Simulation summary

DFT (LDA) run on AuCd (P63/mmc) finished: electronic density of states near the Fermi level (within about 0.2 eV) = 0.268 states/eV per atom, ⟨vF⟩ = 11.16 10⁵ m/s
DFT-PBE run on MgTiCo6C2 (#123) (remark: doubtful: the average over energy may be far from the value at the Fermi level itself, and can even change the other way) finished: electronic density of states near the Fermi level (within about 0.2 eV) = 0.443 states/eV per atom
DFT (LDA) run on LaYNi2Se6 (P4/mmm) finished: electronic density of states near the Fermi level (within about 0.2 eV) = 0.595 states/eV per atom
SCAN run on SnReS3Se (#156), -1.2% strain applied along the [0001] axis finished: electronic density of states near the Fermi level (within about 0.2 eV) = 0.381 states/eV per atom
DFT-PBEsol run on TiAuCu2 (#123), biaxially strained by -1% in the (001) plane finished: electronic density of states near the Fermi level (within about 0.2 eV) = 0.790 states/eV per atom, spin polarisation near the Fermi level = 22.61 %, largest on-site spin moment = 0.349 Bohr magnetons, strain-induced change in total energy = 1.346 meV/atom, average in-plane stress (tensile positive) = -1.338 GPa
DFT-PBEsol run on VTiSi2 (#47) finished: electronic density of states near the Fermi level (within about 0.2 eV) = 0.700 states/eV per atom, ⟨vF⟩ = 3.812 10⁵ m/s
rev-vdW-DF2 run on ordered Sn0.5Ge0.5Se2 (#164) finished: electronic density of states near the Fermi level (within about 0.2 eV) = 0.266 states/eV per atom
DFT (LDA) run on PtTe2 (P-3m1) finished: electronic density of states near the Fermi level (within about 0.2 eV) = 0.424 states/eV per atom, ⟨vF⟩ = 6.021 10⁵ m/s